Simulation summary

Formula; System; Method; Remark; H − H(separated reactants) at 298 K [kJ/mol]
the product complex of the gas-phase abstraction In(CH3)3 + O → In(CH2)(CH3)2 + OH; triplet; r²SCAN-D4//ωB97X-D3(BJ); not checked against measurements; -185.7